| formula | space group | theory | longitudinal speed of sound in a polycrystal [km/s] | transverse speed of sound in a polycrystal [km/s] | elastic Debye temperature [K] |
|---|---|---|---|---|---|
| ordered LaSe0.75S0.25 | Pm-3m | DFT-LDA | 4.520 | 2.319 | 260.1 |